Simulation summary

| compound | space group | method | result |
|---|---|---|---|
| MgPdAl | Pnma, #62 | r²SCAN | intensity reflection coefficient at 450 nm 46 %; intensity reflection coefficient at 550 nm 69 %; intensity reflection coefficient at 633 nm 73 %; intensity reflection coefficient at 650 nm 73 % |
| AuN2Te | P-1, #2 | r2SCAN shifted to the HSE06 gap with spin–orbit coupling | long-wavelength refractive index 2.58; high-frequency dielectric constant 6.68; RI at 589 nm 2.84; Δn (long-wavelength limit) 0.892; Δn at 589 nm 1.092; direct absorption onset at α = 1 μm⁻¹ 1.84 eV |
| Ce5Zr2O12 | C2/m, #12 | r2SCAN+U | formation energy from the elements -3.83 eV/atom |
| La2TiIr3Ge4 | P-4m2, #115 | r²SCAN | intensity reflection coefficient at 450 nm 45 %; intensity reflection coefficient at 550 nm 47 %; intensity reflection coefficient at 633 nm 48 %; intensity reflection coefficient at 650 nm 49 % |
| Tutton salt Tl2Ni(SO4)2·6H2O | - | HSE | calculated Eg^dir 5.94 eV; calculated Eg (with SOC) 5.75 eV |
| Y2RhSi3 | Fmmm, #69 | r²SCAN | main component Vzz of the EFG tensor at Rh 12.0 ×10²¹ V/m²; EFG asymmetry (Rh) 0.14 |
| CaYCo | C2/m | r²SCAN | formation energy from the elements 0.02 eV/atom |
| PdSe6Br2 | P-1, #2 | r2SCAN+rVV10 | shear modulus G 10.3 GPa; elastic modulus (E) 26.5 GPa; Poisson ratio (ν) 0.29; density 5.11 g/cm^3; bulk modulus B 17.8 GPa; A^U 5.9 |